Computed values

When MoCl5 adsorbed on a full inhibitor layer of CF3COOH (bound by CF3COOH + OH* → C2O2F3* + H2O; 3.4 per nm²) on amorphous SiO₂ surface bearing 4.1 OH groups per nm² (1.45 nm² periodic slab model) is calculated with HSE06-D3(BJ)//r²SCAN+rVV10 (remark: not checked against measurements; one patch of a glass that a learned potential made; the slab has a lower form), the molecular adsorption energy (negative if bound) is -0.56 eV.
When MoCl5 adsorbed on a full inhibitor layer of tris(dimethylamino)(methyl)silane (bound by SiMe(NMe2)3 → SiC5H15N2* + C2H6N*; 1.3 per nm²) on pristine Mo(110) (1.54 nm² periodic slab model) is calculated with r²SCAN+rVV10 (remark: not checked against measurements; the adsorbed precursor is ionized, so this holds only at about one per cell), the molecular adsorption energy (negative if bound) is -2.36 eV.
When (diisopropylamino)silane adsorbed on a full inhibitor layer of aniline (bound by aniline → C6H6N* + ½ H2; 2.0 per nm²) on bare W(110) (1.48 nm² cell) is calculated with r²SCAN+rVV10 (remark: not checked against measurements), the molecular adsorption energy (negative if bound) is -3.71 eV.
We ran rev-vdW-DF2//r²SCAN+rVV10 on Mo(CO)6 adsorbed on β-Si₃N₄(0001) with Si-H and NH surface densities of 6.0 and 6.0 nm⁻² (1.50 nm² periodic slab model) (remark: not checked against measurements) and found that its molecular adsorption energy (negative if bound) is -0.38 eV.
When dichlorobis(cyclopentadienyl)hafnium adsorbed on a full inhibitor layer of butanethiol (bound by BuSH + OH* → C4H9S* + H2O; 3.3 per nm²) on amorphous HfO₂ surface bearing 6.7 OH groups per nm² (1.19 nm² periodic slab model) is calculated with optB88-vdW//r²SCAN+rVV10 (remark: not checked against measurements; one patch of a glass that a learned potential made), the molecular adsorption energy (negative if bound) is -1.03 eV.
We ran optB88-vdW//r²SCAN+rVV10 on pentakis(dimethylamido)tantalum adsorbed on a full inhibitor layer of aniline (bound by aniline → C6H6N* + ½ H2; 1.9 per nm²), less one molecule per cell, on pristine Ru(0001) (1.57 nm² periodic slab model) (remark: not checked against measurements) and found that its molecular adsorption energy (negative if bound) is -1.37 eV.
When MoO2Cl2 adsorbed on a full inhibitor layer of hexanethiol (bound by HexSH → C6H13S* + ½ H2; 5.6 per nm²), less one molecule per cell, on pristine TiN(100) (1.78 nm² periodic slab model) is calculated with optB88-vdW//r²SCAN+rVV10 (remark: not checked against measurements), the molecular adsorption energy (negative if bound) is -2.97 eV.
When butanethiol adsorbed on GaN(0001) with 3/4 ML OH and 1/4 ML H₂O on the top-layer Ga atoms (1.05 nm² periodic slab model) is calculated with optB88-vdW//r²SCAN+rVV10 (remark: not checked against measurements; the polar slab has an unscreened field; the slab has a lower form), the molecular adsorption energy (negative if bound) is -0.75 eV.
We ran rev-vdW-DF2//r²SCAN+rVV10 on H2O adsorbed on a full inhibitor layer of butylphosphonic acid (bound by BuPO3H2 + OH* → PC4H10O3* + H2O; 4.5 per nm²) on hydroxylated (-111) surface of monoclinic ZrO₂, with 4.5 bridging OH groups per nm² (1.33 nm² periodic slab model) (remark: r2SCAN+rVV10 missed its lab check on layers' densities and losses; the reference surface relaxed to a lower form) and found that its molecular adsorption energy (negative if bound) is -0.36 eV.
When Mo(CO)6 adsorbed on a full inhibitor layer of aniline (bound by aniline + OH* → C6H6N* + H2O; 4.5 per nm²) on amorphous Al₂O₃ surface bearing 7.2 OH groups per nm² (1.11 nm² periodic slab model) is calculated with HSE06-D3(BJ)//r²SCAN+rVV10 (remark: not checked against measurements; one patch of a glass that a learned potential made; the slab has a lower form), the molecular adsorption energy (negative if bound) is -0.40 eV.
When tricarbonyl(trimethylenemethane)ruthenium adsorbed on a full inhibitor layer of ethanol (bound by EtOH + OH* → C2H5O* + H2O; 4.1 per nm²), less one molecule per cell, on amorphous TiO₂ surface bearing 4.1 OH groups per nm² (1.46 nm² periodic slab model) is calculated with r²SCAN+rVV10 (remark: not checked against measurements; one patch of a glass that a learned potential made), the molecular adsorption energy (negative if bound) is -0.63 eV.
When HfCl4 adsorbed on a full inhibitor layer of acetylacetone (enol) (bound by Hacac → C5H7O2* + ½ H2; 2.4 per nm²), less one molecule per cell, on pristine Pt(111) (1.67 nm² periodic slab model) is calculated with rev-vdW-DF2//r²SCAN+rVV10 (remark: not checked against measurements), the molecular adsorption energy (negative if bound) is -1.65 eV.